Formula, Space group, Theory, Shear modulus (Hill average) [GPa], Young's modulus (Hill average) [GPa], Elastic constant C11 [GPa], Elastic constant C12 [GPa], Elastic constant C13 [GPa], Elastic constant C33 [GPa]
RuMnAl2, P4/mmm, SevenNet-0 (machine-learned potential), 57.21, 145.2, 139.3, 78.87, 92.34, 138.1